gaseous PdMe, name: methylpalladium | ωB97X-D3(BJ) | Pd-C distance: 2.005 Å